Computed values

Compound  Symmetry  System  Functional  Remark  Result  experiment
magnesium hafnate  R3̄  -  r²SCAN  -  r2SCAN-calculated ε_inf 3.71  -
Cd₃SrO₄  Imm2  -  r²SCAN  -  net spin moment 0.0 μ_B/atom  -
Ru₂Si  Pnma  -  r²SCAN  -  hyperbolic bandwidth 0.00 eV; chroma in the L*a*b* color space 0.0; L* 82; CIELAB red–green component 0.00; CIE 1976 colour parameter b* 0.0; minimum plasma energy over polarizations 2.94 eV  -
AlZn₃Zr₂  Pmm2  -  r²SCAN  -  shear elastic modulus 84 GPa; Young modulus 203 GPa  -
Co₂FeY₂  Immm  j: 1.1, double counting: fixed, bands: r2scan, kelvin: 600  r²SCAN+DMFT at 600 K with J = 1.1 eV and a fixed double counting, paramagnetic, with an assumed rate for phonons  -  DMFT resistivity in the paramagnetic state at 600 K 117 μΩ-cm; DMFT thermopower in the paramagnetic state at 600 K 4 μV K⁻¹  -
europium thiosilicate  P2₁/m  -  r²SCAN  the magnetic order is undecided  maximum magnetic moment on an individual atom 6.86 μB; μ_0M 0.99 T; energy change from FM to the most stable non-FM ordering 2 meV per magnetic atom  -
Cu₈PdSc₃  R3̄m  -  r²SCAN  -  calculated bandgap 0.0 eV  -
AgGaSnSe4  I-4  -  r²SCAN  -  mass per unit volume 5.27 g/cm3; energy relative to competing phases 3 meV/atom; cohesive energy of the solid 3.21 eV atom⁻¹  AgGaSnSe4 (tetragonal): density = 5.419 g/cm³ (calculated from X-ray cell)
(103) GaInAg₂S₄ surface  I4̄2m  -  r²SCAN  -  surface formation energy 0.5 J m-2  -
HfSiS  P4/nmm  -  the bands' velocities (r²SCAN, with PBEsol's spin-orbit correction)  -  plasma frequency (r2SCAN, with any SOC correction) 2.47 eV  -
Al₂Ca₃P₄  C2/c  -  r²SCAN  -  mass per unit volume 2.47 g/cm3; energy relative to competing phases -35 meV/atom; cohesive energy of the solid 4.19 eV atom⁻¹  density = 2.474 g/cm³ (monoclinic, 200 K, calculated from X-ray cell)
Sb₂TeSe₂  C2/m  -  strained cells' stresses (r²SCAN+rVV10)  -  longitudinal elastic stiffness given to AMSET 48 GPa  -
MnSc2S4  Fd-3m  -  HSE  -  calculated bandgap 2.4 eV  -
AlCuSm  P6̄2m  wavelength: 555, thickness: 10  PBEsol, for the best-conducting or the mean polarisation  above a zero of ε1 at 1.06 eV that is too damped to count  ħω_p of the lowest plasmon (most conductive polarisation or polarisation average) 13.66 eV  -
(113) Sb₂OTe₂ surface  P4/nmm  -  r²SCAN+rVV10  perhaps lowered by a distortion  surface formation energy 0.1 J m-2  -
indium arsenate  Cmcm  -  HSE  -  mean atomic volume 13 A^3/atom  -
GaLa₃Te₂  Fddd  -  r²SCAN  -  phonon mean-free-path at a normalised accumulated thermal conductivity of 0.5 at room temperature (Peierls–Boltzmann equation, r²SCAN) 38.2 nm; Γ_4ph/Γ_total of heat-carrying phonons at room temperature (r2SCAN, BTE) 10.8 %  -
CrSi  P213  -  GGA-PBEsol  -  mass per unit volume 5.65 g/cm3; energy relative to competing phases 81 meV/atom; density of states at the Fermi energy 1.07 per eV per atom  density = 5.22 g/cm³ (B20)
wadeite-type HfRb₂Si₃O₉  -  -  HSE  -  calculated direct band gap 6.82 eV; calculated SOC-corrected band gap 6.57 eV; mass per unit volume 4.31 g/cm3; energy relative to competing phases -38 meV/atom  -
kravtsovite (Ag₂PdS)  -  -  GGA-PBEsol  -  mass per unit volume 8.91 g/cm3; energy relative to competing phases 66 meV/atom; density of states at the Fermi energy 0.14 per eV per atom  -
CuHg2AlS4  I-4  -  B3LYP  -  formation energy -0.6 eV atom⁻¹  -
Ga4GeSb2Se  I-42m  -  r²SCAN's bands fitted to HSE06's (with spin-orbit coupling)  -  HSE06+SOC band gap of the bands used 0.58 eV  -
Zn₄ErSr  P6/mmm  -  r²SCAN  -  shear elastic modulus 30 GPa; Young modulus 76 GPa  -
AgTe5  Cmcm  (001) surface  r²SCAN+rVV10  -  WF 5.0 eV  -
AlGaSb₂  P4̄m2  -  Meep, on r²SCAN with the gap of HSE06  -  metalens zone efficiency at 532 nm 11.2 %  -
ferric arsenate  Imma  -  PBEsol+DMFT at 600 K with no U on the anions, paramagnetic, at long wavelengths  -  long-wavelength index of refraction from dynamical mean-field theory 1.84  -
Sn₇NiPr₃  Amm2  -  r²SCAN  -  mass per unit volume 7.60 g/cm3; energy relative to competing phases 13 meV/atom; density of states at the Fermi energy 0.37 per eV per atom  -
cadmium diarsenide  I4₁22  temperature: 300  HSE  -  largest principal value of the lattice thermal conductivity tensor at room temperature (HSE06, phonon BTE) 4.96 W/(m K); mean phonon thermal conductivity κ_ph at room temperature for isotopically pure material (Boltzmann transport, HSE06) 3.49 W/(m K); four-phonon scattering fraction for heat-carrying phonons at room temperature (BTE, HSE06) 9.6 %; Λ at κ_cum/κ_L = 0.5 (HSE06 phonon BTE, 300 K) 60.1 nm; κ_L along a at room temperature (HSE06, BTE) 2.71 W/(m K); HSE06-BTE κ_l ∥ b at room temperature 2.71 W/(m K)  -
pyrochlore lutetium stannate  -  -  r²SCAN  -  lattice thermal conductivity κ_a at room temperature from r2SCAN BTE calculations 2.43 W/(m K); r2SCAN lattice thermal conductivity κ_L in the b direction at room temperature from the phonon Boltzmann equation 2.43 W/(m K); r2SCAN BTE lattice thermal conductivity along c at room temperature 2.43 W/(m K); phonon mean-free-path at a normalised accumulated thermal conductivity of 0.5 at room temperature (Peierls–Boltzmann equation, r²SCAN) 24.2 nm; direction-averaged phonon thermal conductivity of the isotopically pure crystal at room temperature from the Boltzmann transport equation with r2SCAN 2.44 W/(m K); Γ_4ph/Γ_total of heat-carrying phonons at room temperature (r2SCAN, BTE) 17.0 %  -
(021) CdSr₂P₂ surface  Cmc2₁  -  r²SCAN+rVV10  may be polar  surface formation energy 1.0 J m-2  -
Al₄Ti₈C₃O  P6₃/mmc  -  r²SCAN  -  formation energy -1.0 eV atom⁻¹  -
TaZrN  P4/nmm  -  GGA-PBEsol  -  shear elastic modulus 102 GPa; Young modulus 267 GPa  -